DFT results

We ran HSE06 ΔSCF on r²SCAN+rVV10 geometries on a surface Hf atom (bonded to 6 O, and to I of the adsorbate; 1.3 Å below the adsorbate-free surface's top heavy atom; one of 4 alike) beside reacted SiI4 (split into I3Si (on Hf and O) and I (on Hf)) on pristine (-111) facet of m-HfO2 (coverage 0.76 per nm²) (remark: its lab check passed, but had no case like this; its calibration, in a metal, may not carry over; other products may be lower; less sure for a transition metal in a compound) and found that its core-level Hf 4f7/2 binding energy (from the vacuum level of the adsorbate-free surface, calibrated to one measured line) is 21.48 eV.